DFT results

With HSE06, we obtain for substitutional Cl on the O site next to substitutional La on the Al site in alpha-Al2O3 (charge 0, spin 1/2, about C1 symmetry, nucleus: La with 8 O at 2.16 to 2.81 Å and 1 Cl at 2.61 Å, part of the defect and with the most spin) (remark: this charge is never the stable one) a net spin on the atom (in its Voronoi cell) of 0.305 electrons, a net s spin on the atom (in its PAW sphere) of 0.004 electrons, a net p spin on the atom (in its PAW sphere) of 0.008 electrons, a net d spin on the atom (in its PAW sphere) of 0.128 electrons and a net f spin on the atom (in its PAW sphere) of 0.125 electrons.
With HSE06 (relaxed in HSE06), we obtain for H interstitial in amorphous In-Sn-Zn-O (In:Sn:Zn = 3:1:2) (Δμ = 0 relative to ½H2, EF = CBM, sample 6 with 145 atoms) (remark: a learned potential made the glass; not checked against measurements) a formation energy at the most stable site (charge +1) of -1.21 eV and a formation energy at the most stable site (charge -1, counting only the hydride at -1) of 0.96 eV.
Calculations on Al(CH3)2Cl on iPr-amd-precovered Al/Ni-terminated NiAl(110) (1.2 iPr-amd/nm²) (1.64 nm² cell, iPr-amd: N,N'-diisopropylacetamidinate) with rev-vdW-DF2 yield a net Bader charge on the adsorbate of -0.24 e, a work function change on adsorption of 0.28 eV and a highest harmonic wavenumber of the adsorbate of 3020 cm-1.
With r2SCAN, we obtain for an O atom (bonded to 1 In and 3 Zn at 1.94 to 2.17 Å) in amorphous oxide of In and Zn in the atomic ratio 1:2 (defect-free quenched configuration #4) (remark: such values missed their lab check; a learned potential made the glass) a quadrupole coupling C_Q of ¹⁷O of 2.88 MHz and a field-gradient asymmetry η of 0.61.
With r2SCAN, we obtain for the Si_Ru + O_i defect complex in Ru in #194 (96-site supercell, pair separation 3.19 Å, 2 common host neighbors, O coordinated by 4 Ru) a change in the relaxation volume on pairing of 0.1 Å³, a largest displacement of a host atom of 0.37 Å, a Bader charge of Si of 0.31 e, a shortest Si-Ru distance of 2.59 Å, a displacement of Si off the lattice site of 0.08 Å and a Bader charge of O of -0.96 e.
Calculations on a gain peak (mostly the wag of CH2 bonded to two C) in the infrared difference spectrum (after less before, reacting groups only, field normal to the surface, 20 cm-1 line width) of the step N-H* + Ru(EtCp)(dmpd) → N-Ru(EtCp)* + Hdmpd (dmpd = 2,4-dimethylpentadienyl) on β-Si3N4(0001) with 6.0 NH2 and 6.0 NH per nm² (1.5 nm² cell) with r²SCAN+rVV10 (remark: not checked against measurements; the product may have lower forms) yield an infrared intensity gained (per cell, as that of one line of the same height) of 4.9 km/mol.
Calculations on a Co interstitial defect in gamma-InSe with r²SCAN+rVV10 yield a Bader charge of the Co atom (defect charge +2) of 0.76 e, a Bader charge of the Co atom (defect charge +1) of 0.62 e and a Bader charge of the Co atom (defect charge 0) of -0.20 e.
Calculations on the vapor-phase conversion of SiH(CH2CH3)(CH3)2 and Zn(C2H5)2 into SiH(CH2CH3)2(CH3) and Zn(C2H5)(CH3) by exchange of ligands with r²SCAN-D4//ωB97X-D3(BJ) (remark: not checked against measurements) yield a reaction enthalpy at 298 K of -8.5 kJ/mol.
With r²SCAN+rVV10, we obtain for an adsorbed platinum cluster of 4 atoms on clean RuAl(110) (no chemical reaction with the support) (remark: this method missed its lab check; a larger cell may hold a lower, longer shape; the program warned about an electronic state; the slab's magnetism may be an artefact) an energy of the heaped or upright form less the flat-lying form of 1.60 eV.
Calculations on an O atom (bonded to 5 Zn at 1.96 to 2.21 Å) in amorphous oxide of In and Zn in the atomic ratio 1:3 (defect-free quenched configuration #5) with HSE06 on r²SCAN geometries (remark: such values missed their lab check; a learned potential made the glass) yield a quadrupole coupling C_Q of ¹⁷O of 2.12 MHz.
Calculations on N on O's site next to Si on Al's site in rhombohedral LaAlO3 in R-3c (in its lowest form at each charge) with DD-r²SCAN (remark: rough, as the host's stress is far from linear; not checked against measurements) yield a relaxation volume (charge +4, Fermi level at the valence band top) of 14.8 Å³, a relaxation volume (charge +4, Fermi level at the conduction band bottom) of 9.5 Å³, a slope of the formation energy with tensile biaxial strain in the (001) plane (charge +4, Fermi level at the valence band top) of -288 meV/%, a slope of the formation energy with tensile strain under uniaxial stress along [100] (charge +4, Fermi level at the valence band top, minimum over orientations) of -184 meV/% and a slope of the formation energy with tensile strain under uniaxial stress along [100] (charge +4, Fermi level at the valence band top, maximum over orientations) of 21 meV/%.
Calculations on the reaction Ta(CH3)3Cl2* → Ta(CH3)3Cl* + Cl* on Al-terminated Al3Ta(110) precovered with 17.9 Ta per nm² (1.4 nm² cell) with harmonic transition-state theory on optB88-vdW//rev-vdW-DF2 (remark: the same calculation in rev-vdW-DF2 missed its lab check on clean surfaces' barriers; may be too fast, as any rise to the separated fragments isn't counted) yield a log10 of the reaction probability per collision from the gas (300 °C) of 0.0.
With LAK on r²SCAN geometries, we obtain for an O atom (bonded to 2 In and 1 Zn; 3.05 Å from the defect) at interstitial H (charge +1; as a hydroxyl; nearest metals Zn at 2.4 Å, In at 2.5 Å, Zn at 2.7 Å, In at 2.7 Å and Ga at 3.0 Å) in non-crystalline In–Ga–Zn oxide with [In]:[Ga]:[Zn] = 2:1:3 (remark: such values missed their lab check; a learned potential made the glass; includes a lasting rearrangement of the glass) a quadrupole coupling C_Q of ¹⁷O of 5.02 MHz.
With r2SCAN, we obtain for N at the coincidence boundary between Cu (111) and hexagonal wurtzite AlN (0001) terminated by Al (one impurity atom per 0.72 nm², near-coincidence match of 13:9 surface cells, in-plane rotation 13.9°, misfit accommodated by straining AlN -2.2% and -2.2%) (remark: this method missed its lab check; an idealized interface, with no sites tried inside the AlN; the conductor would break within itself first; includes a transfer of charge that parted faces wouldn't have) a Rice-Wang change in the work of separation per solute atom (negative if embrittling) (solute on the AlN fracture surface) of -2.10 eV and a change in the work of separation per area (solute on the AlN fracture surface) of -0.47 J/m².
With HISS, we obtain for substitutional Cu on the Y site in bixbyite Y2O3 (yttrium site having 6 oxygen neighbours, mean distance 2.28 Å, excess of spin-up over spin-down worth 1 μB at charge -1 and 0 μB at charge -2) (remark: it has rearranged away from the named sites; the host also self-traps holes; from an extrapolated curve; such barriers missed their lab check, and real ones can be far lower) a classical capture barrier from the configuration-coordinate curves (hole capture at charge -2) of 1.40 eV.
Calculations on one zirconium atom on free-standing monolayer 1H-MoTe2 with oxygen in place of one tellurium of the upper face with RPBE on r²SCAN+rVV10 geometries (remark: the same calculation in r2SCAN+rVV10 missed its lab check; at its deepest site the atom has taken the place of one Mo, which it pushed off) yield a binding energy (at its deepest site, against the free atom, positive if bound) of 5.46 eV and an energy relative to an adatom on the pristine sheet (at its deepest site) of -3.69 eV.